Q: What does r²SCAN give for Co2 Fe1 Hf1 (R-3m, #166)?
A: The mean Bader basin volume V_Bader of Hf is 13.9 Å^3, the mean Bader basin volume V_Bader of Fe is 12.6 Å^3 and the mean Bader basin volume V_Bader of Co is 13.5 Å^3.